DFT results

* Li2Fe3Ni18B6 (R-3m), (0001) surface: DFT-r2SCAN (remark: on the FeNi6 side of (0001), with the saddle 0.25 eV below the gas) barrier to splitting gaseous H2O in r2SCAN 0.00 eV
* Zr2NiSi4SbTe(0 1 0) surface (No. 65): DFT-r2SCAN (remark: on (010), O next to Zr, H to Sb) barrier to splitting gaseous H2O in r2SCAN 1.18 eV, barrier to splitting adsorbed H2O in r2SCAN 1.34 eV, transition-state energy for splitting H2O in r2SCAN 1.18 eV, energy of H2O's fragments side by side in r2SCAN 0.79 eV
* δ-WN (P-6m2), (0001) surface: DFT-r2SCAN (remark: on (0001), with the saddle 0.30 eV below the gas) barrier to splitting gaseous H2O in r2SCAN 0.00 eV
* TiTa2Au2C2(0001) surface (No. 166): DFT-r2SCAN (remark: on (0001), next to Au) barrier to splitting gaseous H2O in r2SCAN 1.08 eV, barrier to splitting adsorbed H2O in r2SCAN 1.40 eV, transition-state energy for splitting H2O in r2SCAN 1.08 eV, energy of H2O's fragments side by side in r2SCAN 0.48 eV
* NbRh4Ge (P4/mmm), (001) surface: DFT-r2SCAN (remark: on the second side of (001), O next to Ge, H to Rh) barrier to splitting gaseous H2O in r2SCAN 0.58 eV, barrier to splitting adsorbed H2O in r2SCAN 0.79 eV, transition-state energy for splitting H2O in r2SCAN 0.58 eV, energy of H2O's fragments side by side in r2SCAN -0.36 eV
* KSi8As3 (P21/m), (001) surface: DFT-r2SCAN (remark: on (001), with the saddle 0.07 eV below the gas) barrier to splitting gaseous H2O in r2SCAN 0.00 eV
* CoNi9(0 1 0) surface (No. 36): DFT-r2SCAN (remark: on the CoNi side of (010), next to Co and Ni) barrier to splitting gaseous H2O in r2SCAN 0.19 eV, barrier to splitting adsorbed H2O in r2SCAN 0.72 eV, transition-state energy for splitting H2O in r2SCAN 0.19 eV, energy of H2O's fragments side by side in r2SCAN -1.03 eV
* Hf3GaPbB3 (P321), (0001) surface: DFT-r2SCAN (remark: on (0001), O next to Ga, H to Pb) barrier to splitting gaseous H2O in r2SCAN 0.55 eV, barrier to splitting adsorbed H2O in r2SCAN 0.98 eV, transition-state energy for splitting H2O in r2SCAN 0.55 eV, energy of H2O's fragments side by side in r2SCAN 0.10 eV
* Ta9Zn2(0 0 1) surface (No. 2): DFT-r2SCAN (remark: on (001), nearest to Zn) barrier to splitting gaseous H2O in r2SCAN 0.38 eV, barrier to splitting adsorbed H2O in r2SCAN 0.80 eV, transition-state energy for splitting H2O in r2SCAN 0.38 eV
* YNi3Ge3(0 0 1) surface (No. 129): DFT-r2SCAN (remark: on (001), O next to Ge, H to Ni) barrier to splitting gaseous H2O in r2SCAN 0.88 eV, barrier to splitting adsorbed H2O in r2SCAN 1.02 eV, transition-state energy for splitting H2O in r2SCAN 0.88 eV, energy of H2O's fragments side by side in r2SCAN 0.00 eV
* W6GaSi(0 0 1) surface (No. 51): DFT-r2SCAN (remark: on (001), O next to Si, H to Ga) barrier to splitting gaseous H2O in r2SCAN 0.06 eV, barrier to splitting adsorbed H2O in r2SCAN 0.44 eV, transition-state energy for splitting H2O in r2SCAN 0.06 eV, energy of H2O's fragments side by side in r2SCAN -1.67 eV
* Sc5Se5S3(0 0 1) surface (No. 4): DFT-r2SCAN (remark: on (001), with the saddle 0.51 eV below the gas) barrier to splitting gaseous H2O in r2SCAN 0.00 eV
* Y2RhGe6(0 0 1) surface (No. 64): DFT-r2SCAN (remark: on (001), next to Ge) barrier to splitting gaseous H2O in r2SCAN 0.15 eV, barrier to splitting adsorbed H2O in r2SCAN 0.42 eV, transition-state energy for splitting H2O in r2SCAN 0.15 eV, energy of H2O's fragments side by side in r2SCAN -0.66 eV
* Fe2Co6Al17Ge3(1 0 0) surface (No. 38): DFT-r2SCAN (remark: on the second side of (100), with the saddle 0.56 eV below the gas) barrier to splitting gaseous H2O in r2SCAN 0.00 eV
* Pt2CoGa (I4/mmm), (112) surface: DFT-r2SCAN (remark: on (112), O next to Co, H to Pt) barrier to splitting gaseous H2O in r2SCAN 0.25 eV, barrier to splitting adsorbed H2O in r2SCAN 0.84 eV, transition-state energy for splitting H2O in r2SCAN 0.25 eV, energy of H2O's fragments side by side in r2SCAN -0.08 eV
* Hf3Os2Au2(0 0 1) surface (No. 139): DFT-r2SCAN (remark: on (001), O next to Hf, H to Au and Hf) barrier to splitting gaseous H2O in r2SCAN 1.01 eV, barrier to splitting adsorbed H2O in r2SCAN 1.23 eV, transition-state energy for splitting H2O in r2SCAN 1.01 eV, energy of H2O's fragments side by side in r2SCAN -0.20 eV
* MgRhIr2AlGe(0 0 1) surface (No. 62): DFT-r2SCAN (remark: on (001), with the saddle 0.12 eV below the gas) barrier to splitting gaseous H2O in r2SCAN 0.00 eV
* Ta3Co2Au3(0 0 1) surface (No. 123): DFT-r2SCAN (remark: on the first side of (001), next to Au) barrier to splitting gaseous H2O in r2SCAN 1.22 eV, barrier to splitting adsorbed H2O in r2SCAN 1.46 eV, transition-state energy for splitting H2O in r2SCAN 1.22 eV, energy of H2O's fragments side by side in r2SCAN 0.63 eV
* Ni3Be2(0 0 1) surface (No. 139): DFT-r2SCAN (remark: on (001), nearest to Ni) barrier to splitting gaseous H2O in r2SCAN 0.00 eV, barrier to splitting adsorbed H2O in r2SCAN 0.61 eV, transition-state energy for splitting H2O in r2SCAN 0 eV, energy of H2O's fragments side by side in r2SCAN -1.19 eV
* Ir2GeSi (P21/c), (100) surface: DFT-r2SCAN (remark: on (100), O next to Ge, H to Ir) barrier to splitting gaseous H2O in r2SCAN 0.03 eV, barrier to splitting adsorbed H2O in r2SCAN 0.44 eV, transition-state energy for splitting H2O in r2SCAN 0.03 eV, energy of H2O's fragments side by side in r2SCAN -1.04 eV
* Ir2Au2Be3(0 0 1) surface (No. 139): DFT-r2SCAN (remark: on (001), next to Au) barrier to splitting gaseous H2O in r2SCAN 1.01 eV, barrier to splitting adsorbed H2O in r2SCAN 1.31 eV, transition-state energy for splitting H2O in r2SCAN 1.01 eV, energy of H2O's fragments side by side in r2SCAN 0.28 eV
* V4Au2C3(0001) surface (No. 164): DFT-r2SCAN (remark: on (0001), next to Au) barrier to splitting gaseous H2O in r2SCAN 1.75 eV, barrier to splitting adsorbed H2O in r2SCAN 1.99 eV, transition-state energy for splitting H2O in r2SCAN 1.75 eV, energy of H2O's fragments side by side in r2SCAN 1.50 eV
* Pt8Al(3 0 1) surface (No. 139): DFT-r2SCAN (remark: on (301), with the saddle 0.32 eV below the gas) barrier to splitting gaseous H2O in r2SCAN 0.00 eV
* Fe3Co4Ni16B6(1 1 1) surface (No. 216): DFT-r2SCAN (remark: on the Ni side of (111), O next to Fe, H to Co and Fe) barrier to splitting gaseous H2O in r2SCAN 0.15 eV, barrier to splitting adsorbed H2O in r2SCAN 0.99 eV, transition-state energy for splitting H2O in r2SCAN 0.15 eV
* Ir6ZnGa4Al(0 0 1) surface (No. 71): DFT-r2SCAN (remark: on (001), nearest to Ga and Ir) barrier to splitting gaseous H2O in r2SCAN 0.49 eV, barrier to splitting adsorbed H2O in r2SCAN 0.76 eV, transition-state energy for splitting H2O in r2SCAN 0.49 eV, energy of H2O's fragments side by side in r2SCAN -0.50 eV
* Hf3Os2Pd2 (I4/mmm), (001) surface: DFT-r2SCAN (remark: on (001), O next to Hf, H to Hf and Pd) barrier to splitting gaseous H2O in r2SCAN 0.49 eV, barrier to splitting adsorbed H2O in r2SCAN 0.93 eV, transition-state energy for splitting H2O in r2SCAN 0.49 eV, energy of H2O's fragments side by side in r2SCAN -1.03 eV
* kuramite Cu3SnS4(1 0 2) surface: DFT-r2SCAN (remark: on (102), with the saddle 0.32 eV below the gas) barrier to splitting gaseous H2O in r2SCAN 0.00 eV
* Ga3Ti8N6(0001) surface (No. 187): DFT-r2SCAN (remark: on (0001), next to Ga) barrier to splitting gaseous H2O in r2SCAN 0.08 eV, barrier to splitting adsorbed H2O in r2SCAN 0.51 eV, transition-state energy for splitting H2O in r2SCAN 0.08 eV, energy of H2O's fragments side by side in r2SCAN -0.90 eV
* Ta2WAu2C2(0001) surface (No. 160): DFT-r2SCAN (remark: on the first side of (0001), next to Au) barrier to splitting gaseous H2O in r2SCAN 1.19 eV, barrier to splitting adsorbed H2O in r2SCAN 1.49 eV, transition-state energy for splitting H2O in r2SCAN 1.19 eV, energy of H2O's fragments side by side in r2SCAN 0.68 eV
* TiW2Au(0 0 1) surface (No. 129): DFT-r2SCAN (remark: on (001), next to Au) barrier to splitting gaseous H2O in r2SCAN 0.92 eV, barrier to splitting adsorbed H2O in r2SCAN 1.24 eV, transition-state energy for splitting H2O in r2SCAN 0.92 eV, energy of H2O's fragments side by side in r2SCAN 0.31 eV
* CaCo2Pt10Sn3(1 1 4) surface (No. 123): DFT-r2SCAN (remark: on (114), with the saddle 0.26 eV below the gas) barrier to splitting gaseous H2O in r2SCAN 0.00 eV
* HfTiPbN (P-6m2), (0001) surface: DFT-r2SCAN (remark: on the Hf side of (0001), with the saddle 0.69 eV below the gas) barrier to splitting gaseous H2O in r2SCAN 0.00 eV